Simulation summary

With PET-OMat-S (machine-learned potential), we obtain for Hf_Zr^× in ordered Hf0.5Zr0.5Se2 (space group I-4m2) (30-atom cell, μi = μi(pure element)) a defect formation enthalpy ΔHf of 0.08 eV. Calculations on a two-dimensional (2D) nanosheet of Bi2Sb2Se3Te3 (space group Pm) (1-layer) with r2SCAN+rVV10 (remark: doubtful: it includes the strain energy of another functional's geometry) yield a heat of formation of -0.20 eV/atom. With HSE06, we obtain for a sheet of Hf2S2TeSe (remark: doubtful: it includes the strain energy of another functional's geometry) an enthalpy of mixing from the two-dimensional end members HfSSe and HfSTe of the same structure type of -0.511 meV/atom. With LDA, we obtain for the (100) surface of Hg5Se4Te (space group I-4m2) (6.6 Å film) an IP of 5.26 eV.